First-principles data

Task: estimate the r2SCAN result for a V_Mo^0 center (site 2 of 3) in hexagonal ZrMoN2 (P-6) (36-atom supercell, elemental reference states) (remark: doubtful: it includes the strain energy of another functional's geometry).
Answer: formation enthalpy 4.5 eV

Task: estimate the PET-OMat-S (machine-learned potential) result for a V_Cu^0 center (site 3 of 3) in orthorhombic AgCu5Sn2 (Pmm2) (32-atom supercell, elemental reference states).
Answer: formation enthalpy 0.1 eV

Task: estimate the MACE-MPA-0 (machine-learned potential) result for a V_O^0 center in tetragonal HfO2 (P4_2/nmc) (24-atom supercell, Hf-rich conditions).
Answer: formation enthalpy 0.2 eV

Task: estimate the MACE-MPA-0 (machine-learned potential) result for a V_In^0 center in tetragonal In2AlAs3 (I-4m2) (30-atom supercell, elemental reference states).
Answer: formation enthalpy 2.1 eV

Task: estimate the PBEsol result for a Ti_Si^0 center in D88 Ti5Si3 (32-atom supercell, Si-rich conditions).
Answer: formation enthalpy 4.6 eV

Task: estimate the PET-OMAD-S (machine-learned potential) result for a V_Ti^0 center (site 3 of 3) in monoclinic ordered Hf0.25Ti0.75Si (Pm) (32-atom supercell, elemental reference states).
Answer: formation enthalpy 3.2 eV

Q: What does PBEsol give for a neutral Nb vacancy in δ′-NbN (P63/mmc) (36-atom cell, Nb-rich)?
A: The formation enthalpy is 2.4 eV.

Q: What does PBE+D3(BJ) give for a V_Ga^0 center (next to 1 Ga and 3 Se) in hexagonal ordered GaTe0.5Se0.5 (P-6m2) (32-atom supercell, elemental reference states)?
A: The formation enthalpy is 2.6 eV.

Q: What does r2SCAN give for a neutral Nb vacancy in Nb2CAl MAX phase (P63/mmc) (32-atom cell, from the pure elements)?
A: The formation enthalpy is 4.1 eV.

Task: estimate the SevenNet-0 (machine-learned potential) result for a Se_S^0 center (site 3 of 4) in monoclinic Cd3Hg2S4Se (Cm) (30-atom supercell, elemental reference states).
Answer: formation enthalpy -0.1 eV

Q: What does PBEsol give for a V_O^0 center (site 3 of 10) in monoclinic ordered Ta1.5Nb0.5O5 (Pm) (28-atom supercell, elemental reference states) (remark: doubtful: it includes the strain energy of another functional's geometry)?
A: The formation enthalpy is 5.8 eV.

Task: estimate the MACE-MPA-0 (machine-learned potential) result for a neutral Cu vacancy in Al2Cu (Cmcm) (36-atom cell, Al-rich).
Answer: formation enthalpy 0.4 eV

Q: What does SevenNet-l3i5 (machine-learned potential) give for an As_Ga^0 center in GaAs (32-atom supercell, As-rich conditions)?
A: The formation enthalpy is 0.4 eV.

Q: What does PBE give for a Hg_i^0 center in monoclinic ordered Cd0.8Hg0.2S (Cm) (30-atom supercell, elemental reference states)?
A: The formation enthalpy is 2.1 eV.

Task: estimate the WC result for a Pt_i^0 center in cubic SrPtSi (P2_13) (24-atom supercell, elemental reference states) (remark: doubtful: it includes the strain energy of another functional's geometry).
Answer: formation enthalpy 0.9 eV

Task: estimate the r2SCAN result for a V_N^0 center (site 4 of 4) in α-Ge3N4 (28-atom supercell, Ge-rich conditions).
Answer: formation enthalpy 3.0 eV

Q: What does LDA give for a neutral Al vacancy in ScInAlN3 (P3m1) (24-atom cell, from the pure elements)?
A: The formation enthalpy is 7.8 eV.

Q: What does PBEsol give for a neutral Mo vacancy in TaMoS3Se (P3m1) (24-atom cell, from the pure elements) (remark: doubtful: it includes the strain energy of another functional's geometry)?
A: The formation enthalpy is 5.6 eV.

Task: estimate the PBE result for a Nb_Al^0 center (site 5 of 6) in orthorhombic TiTa2NbAl12 (Pmmm) (32-atom supercell, elemental reference states).
Answer: formation enthalpy 0.9 eV

Q: What does PBE give for a V_Sr^0 center in tetragonal SrCa2F6 (I4/mmm) (36-atom supercell, elemental reference states)?
A: The formation enthalpy is 13.4 eV.

Q: What does SevenNet-0+D3(BJ) (machine-learned potential) give for a neutral Ge vacancy in TiGeO4 (I41/a) (24-atom cell, from the pure elements)?
A: The formation enthalpy is 10.5 eV.

Task: estimate the PBEsol+D3(BJ) result for a V_Zn^0 center (site 1 of 3) in trigonal ordered Mg0.5Zn0.5Se (P3m1) (36-atom supercell, elemental reference states) (remark: doubtful: it includes the strain energy of another functional's geometry).
Answer: formation enthalpy 3.8 eV

Task: estimate the PBE result for a V_N^0 center (next to 3 Ga and 1 In) in rhombohedral ordered In0.5Ga0.5N (R3m) (28-atom supercell, elemental reference states).
Answer: formation enthalpy 2.1 eV

Task: estimate the PBEsol result for a V_Sb^0 center in trigonal In2AlAs2Sb (P3m1) (24-atom supercell, elemental reference states) (remark: doubtful).
Answer: formation enthalpy 1.7 eV

Q: What does PET-OMat-S (machine-learned potential) give for a Ni_Co^0 center in tetragonal Fe2CoNi (P4/mmm) (32-atom supercell, elemental reference states)?
A: The formation enthalpy is 0.2 eV.

Task: estimate the PBEsol result for an Al_i^0 center in triclinic GaAl7N6P2 (P1) (32-atom supercell, elemental reference states) (remark: doubtful: it includes the strain energy of another functional's geometry).
Answer: formation enthalpy 2.5 eV

Q: What does PET-MAD-S 1.6 (machine-learned potential) give for a F_i^0 center in trigonal GaGe2SbTe5 (P3m1) (36-atom supercell, elemental reference states) (remark: doubtful: it includes the strain energy of another functional's geometry)?
A: The formation enthalpy is -3.0 eV.

Task: estimate the PBE result for a Nb_Na^0 center in rhombohedral NaLiTaNbO6 (R3) (40-atom supercell, elemental reference states) (remark: doubtful: it includes the strain energy of another functional's geometry).
Answer: formation enthalpy 3.0 eV

Q: What does PET-MAD-S 1.6 (machine-learned potential) give for a neutral Cu vacancy in WCu (P4/mmm) (32-atom cell, Cu-rich)?
A: The formation enthalpy is 2.0 eV.

Q: What does WC give for a Cu_i^0 center in tetragonal BiAsO4 (I4_1/a) (24-atom supercell, elemental reference states) (remark: doubtful: it includes the strain energy of another functional's geometry)?
A: The formation enthalpy is 3.3 eV.

Q: What does AM05 give for a neutral Si vacancy (site 1 of 2) in GeSi2N4 (P21/m) (28-atom cell, from the pure elements) (remark: doubtful: it includes the strain energy of another functional's geometry)?
A: The formation enthalpy is 11.7 eV.

Task: estimate the PBEsol result for a Th_Al^0 center (12-fold site) in tetragonal ThCr4Al8 (I4/mmm) (26-atom supercell, elemental reference states).
Answer: formation enthalpy 2.0 eV